Simulation summary

According to optB86b-vdW on r²SCAN geometries, dissolved Zr in IrSi [Pnma] (rich limits set by the pure elements or spontaneous vacancies, ignoring other compounds) (remark: the same calculation in r2SCAN missed its lab check; may not be converged with the cell's size; this route is in doubt) has an equilibrium activation energy of diffusion by Ir vacancies, from its most stable site (Ir-rich) of 4.65 eV and an equilibrium activation energy of diffusion by Ir vacancies, from its most stable site (Si-rich) of 2.45 eV.